Computed values

crystal & system & functional & remark & N 1s BE shift relative to N coordinated to 2 C and one Si in tris(dimethylamino)silane (TDMAS) vapor [eV] \\
\hline
a-SiO$_2$ (4.1 OH/nm²) & N atom (in a molecule with no bond to the surface; bonded to 2 C and Si) of intact adsorbed SiH(NMe2)3, areal coverage of 0.69 per square nanometer & PBEsol ΔSCF on r2SCAN+rVV10 geometries & not checked against measurements; one small patch, and a learned potential made the glass; the surface is metastable, as it has a lower form & 0.18 \\